DFT results

[PBEsol] ordered Sn0.25Si0.75O2 (space group No. 156), on the lattice of GeSi3O8 (remark: doubtful): hole mass (harmonic mean over directions) = 2.239 m_e
[AM05] scandium niobate (space group No. 115): hole mass (harmonic mean over directions) = 1.292 m_e
[PBEsol] Li2TaNbO6 (space group No. 146), at 6 GPa: hole mass (harmonic mean over directions) = 2.307 m_e
[WC] PbGeI4 (space group No. 12): hole mass (harmonic mean over directions) = 0.780 m_e
[PBE+D3(BJ)] Cd5ZnS6 (space group No. 146), -1% biaxial strain in the (0001) plane: hole mass (harmonic mean over directions) = 0.360 m_e
[PBEsol] WMoO6 (space group P4/n), +2% uniaxial strain along [100]: hole mass (harmonic mean over directions) = 5.426 m_e, energy relative to the unstrained cell = 1.699 meV/atom, uniaxial stress, positive in tension = 2.390 GPa
[PBEsol] GaAlB2N4 (space group No. 8): hole mass (harmonic mean over directions) = 0.690 m_e, shear modulus (Hill average) = 164.5 GPa, Young's modulus (Hill average) = 407.6 GPa, Poisson's ratio (Hill average) = 0.239, Vickers hardness (empirical estimate) = 24.84 GPa
[LDA] t-zirconium dioxide, -4.5% biaxial strain in the (100) plane (remark: doubtful): hole mass (harmonic mean over directions) = 1.254 m_e
[vdW-DF-cx] ordered WS1.5Te0.5 (space group No. 164), P3m1 order with 5% unlike pairs (remark: doubtful: the gap is so narrow that the bands may be inverted): hole mass (harmonic mean over directions) = 0.683 m_e
[r2SCAN+rVV10] InB7N8 (space group No. 35) (remark: doubtful): hole mass (harmonic mean over directions) = 0.681 m_e
[GLLB-SC] ordered W0.5Mo0.5Se2, isolated sheet, -0.5% biaxial strain in its plane: hole mass (harmonic mean over directions) = 0.544 m_e
[LDA] PbGe3Se4 (space group No. 6), +1.5% biaxial strain in the (001) plane: hole mass (harmonic mean over directions) = 0.505 m_e, energy relative to the unstrained cell = 3.032 meV/atom, mean in-plane stress, positive in tension = 1.358 GPa